Calculated properties

* Ga$_3$LaO$_3$ (space group P1): DFT-r2SCAN formation energy -2.1 eV per atom
* Ca4IrAlSi2 (space group I4/mcm): DFT-r2SCAN formation energy -0.5 eV per atom
* AlCo$_4$Fe$_3$ (space group P4/mmm): DFT-r2SCAN formation energy -0.3 eV per atom
* Bi$_2$YLiNaCs (space group Pmmn): DFT-r2SCAN formation energy -0.7 eV per atom
* ScF3 (space group P-3m1): DFT-r2SCAN formation energy -4.2 eV per atom [measured: ScF3 (Pm-3m): formation enthalpy = -1629.2 kJ/mol (298 K)]
* Li5Fe2AlO8 (space group C2): r2SCAN+U formation energy -2.1 eV per atom
* alpha-manganese telluride (space group P6$_3$/mmc): r2SCAN+rVV10 formation energy -0.6 eV per atom [measured: formation enthalpy = -108.7 kJ/mol (298 K)]
* Ba3HfO5 (space group C2): DFT-r2SCAN formation energy -3.3 eV per atom